DFT results

DD-RSH-CAM gives the O interstitial in TeZn (space group F-43m) a r_min(O–Zn), charge state q = 0 of 1.87 angstrom and a r_min(O–Zn), charge state q = -2 of 2.00 angstrom.